Simulation summary

When the (010) surface of Ga3Al2P4Sb in Imm2 (4.0 Å film) is calculated with PBEsol, the theoretical bandgap is 0.9 eV.

We ran TASK on MgLi2SiSe3S in Cm and found that its theoretical bandgap is 4.0 eV.